DFT results

formula, space group, theory, result
barium selenite, "Pnma, No. 62", HSE06 hybrid DFT, theoretical least direct gap 5.53 eV; theoretical band gap with spin-orbit coupling 5.44 eV
Mg2Ni6C, "P4/mmm, No. 123", HSE06 hybrid DFT, sizes of the largest moments within atomic spheres (Ni) 0.68 μB
CaIr2GaP, "P4/nmm, No. 129", r2SCAN meta-GGA, quadrupole coupling size (Ga) 14.8 MHz; highest NQR line (Ga) 7.39 MHz; field gradient Vzz (P) -3.93 ×10²¹ V/m²; field gradient's asymmetry (P) 0.00
MgHfPd2Cu2Al2, "P-4m2, No. 115", r2SCAN meta-GGA, unscreened plasma energy of free electrons 4.73 eV; least unscreened plasma energy over polarisations 4.45 eV; lowest plasmon 14.73 eV; plasmonic quality −ε1/ε2 at 633 nm 0.31; sunlight absorbed by an opaque piece 41 %; daylight through a 10 nm film 33 %
Tl2BaNp3O12, "C2/m, No. 12", r2SCAN+U, nearest neighbours (Np–O) 1.84 Å; nearest neighbours (Tl–O) 2.67 Å; nearest neighbours (Ba–O) 2.89 Å
Y6Rh2AsTe3, C2/m, r2SCAN+rVV10, formation energy -1.3 eV per atom
C6H20FeN14O8, "P-1, No. 2", HSE06 hybrid DFT, theoretical band gap 3.1 eV
MgIr2Ge, "Cmcm, No. 63", r2SCAN meta-GGA, interband ε2 (0.5 eV) 78; interband ε2 (0.75 eV) 31; interband ε2 (1 eV) 19; interband ε2 (1.25 eV) 12; interband ε2 (1.5 eV) 17; interband ε2 (2 eV) 16
YIn2Bi, "P4/mmm, No. 123", r2SCAN+rVV10, shear modulus 17.4 GPa; Young's modulus 47.5 GPa; Poisson ratio 0.37; density 8.34 g/cm³; hydrostatic bulk modulus 59.1 GPa; universal anisotropy index 0.76
Ca8Rh2Zn, "Cm, No. 8", r2SCAN meta-GGA, volume 30 Å³ per atom
La4ScTe7, "Cm, No. 8", r2SCAN+rVV10, plasma frequency 1.58 eV; rms Fermi velocity 4.25 ×10⁵ m/s; resistivity times mean free path 86.0 ×10⁻¹⁶ Ω m²; lowest plasma frequency 0.65 eV; highest plasma frequency 2.46 eV; resistivity times mean free path along best axis 37.1 ×10⁻¹⁶ Ω m²
CuCrHfS4, "Imma, No. 74", HSE06 hybrid DFT, theoretical band gap 1.1 eV
ZrRu4Al3, "P4/mmm, No. 123", r2SCAN meta-GGA, wavelength (dip in reflectance) 610 nm; reflectance (dip in reflectance) 33 %
Tl2PbHfCl8, P2/m, r2SCAN+rVV10, theoretical least direct gap with spin-orbit coupling 2.80 eV
C14H15Cl2HgN3, "P-1, No. 2", r2SCAN+rVV10, distance to the next valence band 0.02 eV
YbB2O4Cl, "P-1, No. 2", r2SCAN meta-GGA, electron mass (at 3° from c) 14 m_e; electron mass (at 9° from a) 20 m_e
Ca2Pd3InGe4, P-4m2, r2SCAN meta-GGA, absorption of a small sphere in water (400 to 700 nm) 24 μm²/μm³; absorption of a small sphere in water (700 to 1350 nm) 6.1 μm²/μm³
WPt9Cu2, "P4/mmm, No. 123", r2SCAN meta-GGA, mean interband ε2 from 800 to 2500 nm 67
Ta2RuPd, "P4/mmm, No. 123", r2SCAN meta-GGA, plasma frequency 5.14 eV; rms Fermi velocity 4.83 ×10⁵ m/s; resistivity times mean free path 9.91 ×10⁻¹⁶ Ω m²; lowest plasma frequency 3.28 eV; highest plasma frequency 5.85 eV; resistivity times mean free path along best axis 7.59 ×10⁻¹⁶ Ω m²
Y3MoB7, "Cmcm, No. 63", r2SCAN meta-GGA, states at the Fermi level per eV per atom of its element (Y 4d) 0.24; states at the Fermi level per eV per atom of its element (Mo 4d) 0.51; states at the Fermi level per eV per atom of its element (B 2p) 0.071
C18H12Br2, "P21/c, No. 14", r2SCAN+rVV10, nearest neighbours (C–H) 1.08 Å; nearest neighbours (C–C) 1.37 Å; nearest neighbours (C–Br) 1.90 Å
Cs2WCl2F4, "C2/m, No. 12", r2SCAN+U+rVV10, nearest neighbours (W–F) 1.96 Å; nearest neighbours (W–Cl) 2.44 Å; nearest neighbours (Cs–F) 3.14 Å
MnFeAlSi, "Pmmm, No. 47", r2SCAN meta-GGA, reflectance (450 nm) 49 %; reflectance (550 nm) 51 %; reflectance (633 nm) 51 %; reflectance (650 nm) 51 %
BaSnGe, "P3m1, No. 156", r2SCAN meta-GGA, mean Bader basin volume (Ba) 29.5 Å³; mean Bader basin volume (Sn) 35.4 Å³; mean Bader basin volume (Ge) 31.1 Å³